According to HSE06 hybrid DFT, Au replacing W in ε-W2C (1 out of 18) has a substitution energy E_sub of 2.69 eV.
According to DFT (PBEsol), As replacing N in Zr3MgN (Pmmm, #47) (1 out of 6) has a substitution energy E_sub of 3.93 eV.
According to SevenNet-l3i5 (machine-learned potential), Al replacing Zn in Ga3Zn2Ca (P6/mmm, #191) (1 out of 12) has a substitution energy E_sub of 0.05 eV.
At the r2SCAN meta-GGA level, Co replacing Be in zinc-blende BeSe (1 out of 16) shows a substitution energy E_sub of 1.48 eV.
According to DFT (PBEsol), Zr replacing Ca in AuPtCa2 (Fm-3m, #225) (1 out of 16) has a substitution energy E_sub of -0.05 eV.
At the AM05 level, Au substituting for Cu in Ti2CuH2 (I4/mmm) (1 in 5) (remark: doubtful: it includes the strain energy of another functional's geometry) shows a substitution energy E_sub of -0.59 eV.
At the DFT-LDA level, Ta substituting for Hf in HfCrSi (Pnma) (1 in 8) (remark: doubtful: it includes the strain energy of another functional's geometry) shows a substitution energy E_sub of 0.49 eV.
At the DFT (PBEsol) level, Bi replacing Sn in A15 SnNb3 (Pm-3n, #223) (1 out of 8) shows a substitution energy E_sub of 0.75 eV.